* Pd3AuBi2Sb6 (R-3), lead at the bismuth position, 1 of 8 replaced: LDA (VWN) density of states N(E) averaged over approximately EF ± 0.4 eV 0.431 states/eV per atom
* Cu6MnWSe8 (P-4m2), neutral selenium interstitial, 32 atoms per supercell: PBE0 calculated largest energy gap near the Fermi level 0.558 eV, calculated HOMO-LUMO gap 0.558 eV, total magnetization of the cell 6 μ_B, largest atomic spin magnetic moment 4.098 μ_B
* Cu2ZnSnS4 (Pmn21), indium at the zinc position, 1 of 4 replaced: r²SCAN substitutional energy 1.26 eV
* CsNa2CuS2 (I4mm), neutral sulfur vacancy (site 2 of 2), 30 atoms per supercell: r²SCAN average outward displacement of the defect's nearest neighbors -0.716 Å, largest displacement of a host atom 0.716 Å